Simulation summary

The (01-15) surface of Hf2Zr5B4N4 (R-3m) was studied in r²SCAN, where its work function equals 3.2 eV.

the cadmium indium tin nitride CdIn₂SnN₄ (No. 26) was studied in the study of doping limits (r2SCAN+rVV10, against HSE06's band edges), where its p-type doping limit above the valence-band top equals 1.98 eV and its n-type doping limit below the conduction-band bottom equals -1.84 eV.

Within r²SCAN, GeW₂AsSe₄ (No. 174) is found to have a density of 7.40 g/cm³, an energy above competing phases of 8 meV/atom and a cohesive energy of 4.57 eV/atom.

Within r²SCAN, a (111) slab of intermetallic Zr₅In₇Ga₅Sn₃ (No. 22) is found to have a surface energy of 1.0 J/m2.